DFT results

formula  symmetry  system  experimental value  method  remark  result
h-boron nitride  P63/mmc, No. 194  +1.6% uniaxial deformation along [11-20]  unstrained BN (graphite-like, P63/mmc): density 2.25 g/cm³ (crystal specific gravity); unstrained BN (hexagonal, graphite type, P63/mmc): a = 2.51, c = 6.69 Å (298 K)  rev-vdW-DF2  -  lattice constant c 6.553 Å; density 2.277 g/cm³; mean distance to the nearest neighbour 1.449 Å; shortest distance from N to its first shell of neighbours 1.449 Å; longest distance from N to its first shell of neighbours 1.463 Å; mean transverse strain -0.138 %
Sn5Si9  R3m  +1.2% uniaxial strain along [11-20]  -  DFT-PBE  -  lattice constant c 71.47 Å; density 3.885 g/cm³; mean distance to the nearest neighbour 2.476 Å; shortest distance from Si to its first shell of neighbours 2.352 Å; longest distance from Si to its first shell of neighbours 2.631 Å; mean transverse strain -0.273 %
Ruddlesden-Popper distrontium stannate  I4/mmm, No. 139  -2% biaxial strain parallel to (100)  unstrained Sr2SnO4 (K2NiF4 type, I4/mmm): a = 4.052, c = 12.58 Å  DFT-PBEsol  -  lattice constant c 12.30 Å; density 5.930 g/cm³; mean distance to the nearest neighbour 2.107 Å; shortest distance from Sn to its first shell of neighbours 1.987 Å; longest distance from Sn to its first shell of neighbours 2.051 Å; strain normal to the (100) plane 1.171 %
ordered AgHgCl1.5Br0.5  Pmm2, No. 25  -  -  DFT-PBE  doubtful  lattice constant c 9.428 Å
Cl6CrMnTl2  P4/mmm, No. 123  -2% uniaxial deformation along [100]  -  DFT-PBE  -  lattice constant c 10.02 Å; density 4.832 g/cm³; mean distance to the nearest neighbour 2.678 Å; shortest distance from Tl to its first shell of neighbours 3.461 Å; longest distance from Tl to its first shell of neighbours 3.616 Å; mean transverse strain 0.551 %
PtSeTe  P3m1, No. 156  -1.2% biaxial strain parallel to (10-10)  -  rev-vdW-DF2  -  lattice constant c 4.984 Å; density 9.986 g/cm³; mean distance to the nearest neighbour 2.616 Å; shortest distance from Se to its first shell of neighbours 2.594 Å; longest distance from Se to its first shell of neighbours 2.609 Å; strain normal to the (10-10) plane 0.891 %
Ge2NbTi  Amm2, No. 38  -  -  DFT-PBEsol  doubtful  lattice constant c 5.034 Å
ordered Na0.5Li0.5I3O8  P-4, No. 81  -1.6% biaxial strain parallel to (100)  -  DFT-PBE  -  lattice constant c 5.933 Å
ordered PbSe0.2Te0.8  R-3m, No. 166  -3% uniaxial deformation along [11-20]  -  DFT-PBEsol  -  lattice constant c 55.89 Å; density 8.431 g/cm³; mean distance to the nearest neighbour 3.154 Å; shortest distance from Pb to its first shell of neighbours 3.057 Å; longest distance from Pb to its first shell of neighbours 3.216 Å; mean transverse strain 0.990 %
AsCs2SeY  P-6m2, No. 187  +2.4% uniaxial deformation along [11-20]  -  DFT-PBEsol  doubtful  lattice constant c 10.99 Å
ordered SnTiS0.5Se3.5  P3m1, No. 156  -  -  rev-vdW-DF2  doubtful  lattice constant c 24.18 Å
GaInO3  R3c, No. 161  -1% biaxial strain parallel to (10-10)  -  DFT-PBEsol  -  lattice constant c 13.67 Å; density 7.064 g/cm³; mean distance to the nearest neighbour 1.971 Å; shortest distance from In to its first shell of neighbours 2.103 Å; longest distance from In to its first shell of neighbours 2.265 Å; strain normal to the (10-10) plane 0.852 %